Within r²SCAN, Na9Li19Si7O28 in P1 is found to have a density of 2.51 g/cm³, an energy above competing phases of 38 meV/atom and a cohesive energy of 4.86 eV/atom. Within PBE-D3, GaIn[Co(CN)6]2 at +1% strain is found to have a density of 1.89 g/cm³ and a largest sphere that fits of 3.77 Å. Rb3GaTe3 in C2/m was studied in r²SCAN, where its density equals 3.85 g/cm³, its energy above competing phases equals 6 meV/atom and its cohesive energy equals 2.76 eV/atom. ThZnPN in R-3m was studied in r²SCAN+rVV10, where its density equals 7.88 g/cm³, its energy above competing phases equals -125 meV/atom and its cohesive energy equals 5.47 eV/atom. CsRu3RhAs4 in Pma2 was studied in r²SCAN+rVV10, where its density equals 5.83 g/cm³, its cohesive energy equals 4.67 eV/atom and its states at Fermi level equals 0.625 per eV per atom. Within r²SCAN+rVV10, cubic antiperovskite Ba3BiN is found to have a density of 6.30 g/cm³, an energy above competing phases of 62 meV/atom and a cohesive energy of 3.83 eV/atom. LiYSn in F-43m was studied in GGA-PBE, where its density equals 5.01 g/cm³, its energy above competing phases equals 202 meV/atom, its cohesive energy equals 3.47 eV/atom and its states at Fermi level equals 0.15 per eV per atom. cubic perovskite barium lithium hydride was studied in r²SCAN, where its density equals 3.83 g/cm³, its energy above competing phases equals -58 meV/atom and its cohesive energy equals 2.75 eV/atom. Experiment gives it a density of 3.756 g/cm³ (perovskite, X-ray powder diffraction). La3SbS3 in R3c was studied in r²SCAN+rVV10, where its density equals 5.82 g/cm³, its energy above competing phases equals 41 meV/atom and its cohesive energy equals 5.74 eV/atom. Nb2FeNiSi2 in I-42d was studied in r²SCAN, where its density equals 6.67 g/cm³, its energy above competing phases equals 135 meV/atom and its cohesive energy equals 5.78 eV/atom. Within r²SCAN, Pb5Sn2Te8 in P-3m1 is found to have a density of 7.47 g/cm³, an energy above competing phases of 33 meV/atom, a cohesive energy of 2.96 eV/atom and a states at Fermi level of 0.45 per eV per atom. alpha-ZnP2O6 in C2/c was studied in r²SCAN, where its density equals 3.63 g/cm³, its energy above competing phases equals -37 meV/atom and its cohesive energy equals 5.03 eV/atom. In the lab, ZnP2O6 (amorphous) shows a density of 2.88 g/cm³ (melt-quenched glass). Ca2CeO4 in Pbam was studied in r²SCAN, where its density equals 4.66 g/cm³, its energy above competing phases equals 39 meV/atom and its cohesive energy equals 6.18 eV/atom. cesium cadmium orthophosphate (CsCdPO4) in P63 was studied in r²SCAN+rVV10, where its density equals 4.53 g/cm³, its energy above competing phases equals 26 meV/atom and its cohesive energy equals 4.65 eV/atom. Within r²SCAN+rVV10, GaTeI in Pnnm is found to have a density of 5.18 g/cm³, an energy above competing phases of -29 meV/atom and a cohesive energy of 2.81 eV/atom. In the lab, GaTeI (phase not stated) shows a density of 4.75 g/cm³. thallium hexafluoroaluminate (Tl3AlF6) in I4/m was studied in r²SCAN+rVV10, where its density equals 7.47 g/cm³ and its cohesive energy equals 4.35 eV/atom.